GGA-PBE run on Ca2 I1 Sb1 (space group P3m1) finished: electron effective mass = 0.68 m_e
r²SCAN run on Bi2 S3, two-dimensional crystal, -2% biaxial strain in its plane finished: electron effective mass = 0.39 m_e
r²SCAN run on ordered Al0.5Ga0.5BN2 (space group Amm2) (remark: doubtful) finished: electron effective mass = 0.47 m_e
GGA-PBEsol run on ordered In0.5Ga0.5Se0.5Te0.5, two-dimensional crystal finished: electron effective mass = 0.14 m_e
GGA-PBEsol run on Sr2HfTiO6 (space group Pmm2), +3% biaxial strain in the (001) plane finished: electron effective mass = 1.13 m_e
GGA-PBEsol run on O8 Sn1 Ti2 Zr1 (space group I-4) finished: electron effective mass = 1.16 m_e
r²SCAN+D3(BJ) run on I3 P1 (space group R-3) finished: electron effective mass = 0.79 m_e
GGA-PBEsol run on Ga1 N6 Sc4 Y1 (space group C2) (remark: doubtful) finished: electron effective mass = 0.28 m_e
PW91 run on SrCaZr2O6 (space group P4/mmm) finished: electron effective mass = 0.52 m_e
GGA-PBEsol run on SnGeSi2O8 (space group C2), +1.2% biaxial strain in the (001) plane finished: electron effective mass = 0.61 m_e
GGA-PBE run on Rb3NaMg4F12 (space group Im-3m), +2.25% biaxial strain in the (111) plane, other dimensions held finished: electron effective mass = 0.50 m_e
GGA-PBEsol run on Al3 In1 N6 Sc2 (space group Cm), -4.5% biaxial strain in the (001) plane, other dimensions held finished: electron effective mass = 0.50 m_e
SCAN run on HfTi3O8 (space group C222), +1.5% uniaxial strain along [100] finished: electron effective mass = 0.72 m_e
r²SCAN run on GeZrO4 (space group Pc), on the lattice of HfZrO4 finished: electron effective mass = 0.94 m_e
GGA-PBE run on F4 Mg1 Sr1 (space group Cmc21) finished: electron effective mass = 0.55 m_e
PBEsol+D3 run on Mg1 O2 Sn1 (space group P4mm), at 4 GPa finished: electron effective mass = 0.55 m_e